First-principles data

SG4 run on CoGe4Ir2, (110) thin film, thickness: approx. 10 Å, indexing: ordered cell, substitution: Al for outermost Ge finished: density of states within about 0.2 eV of the Fermi level = 0.612 states/eV per atom
optB86b-vdW run on Cu2GePd6 (001) [C2/m], 15.4 Å thick film finished: density of states within about 0.2 eV of the Fermi level = 0.543 states/eV per atom
vdW-DF-C09 run on Pd4Pt5Rh (110) [P4/mmm], 5.8 Å thick film finished: density of states within about 0.2 eV of the Fermi level = 1.936 states/eV per atom
DFT (r2SCAN) run on AlNiRh2 [Fm-3m] finished: density of states within about 0.2 eV of the Fermi level = 0.803 states/eV per atom, mean Fermi velocity = 2.388 10⁵ m/s, spin polarisation near the Fermi level = -80.64 %, largest spin moment on one atom = 1.097 μB
r²SCAN+rVV10 run on Ni2BiS [Pmma] finished: density of states within about 0.2 eV of the Fermi level = 0.552 states/eV per atom
DFT (PBEsol) run on In4ScY3 (110) [P4/mmm], 5.1 Å thick film finished: density of states within about 0.2 eV of the Fermi level = 1.076 states/eV per atom
rev-vdW-DF2 run on C3NbTi2 (10-10) [P-3m1], 5.3 Å thick film finished: density of states within about 0.2 eV of the Fermi level = 0.338 states/eV per atom
v2-sregTM run on MgSn2 [C2/m] finished: density of states within about 0.2 eV of the Fermi level = 0.440 states/eV per atom